DFT results

At the optPBE-vdW level, the (110) facet of Zr3PtN (Cmcm, no. 63) (t_film = 12.8 Å) (remark: doubtful: it includes the strain energy of another functional's geometry) shows a surface energy of 2.06 J/m2.
According to DFT (LDA), the (001) facet of NiBi2O6 (P42/mnm, no. 136) (t_film = 9.8 Å) (remark: doubtful: it includes the strain energy of another functional's geometry) has a surface energy of 1.18 J/m2.
According to DFT (r2SCAN), the (010) surface of Mn2TiS4 (C2/m) (8.2 Å film) (remark: doubtful) has a surface energy of 0.49 J/m2.
At the DFT-PBEsol level, the (10-10) facet of Zr6PdSe2 (P-62m, no. 189) (t_film = 19.3 Å) shows a surface energy of 1.39 J/m2.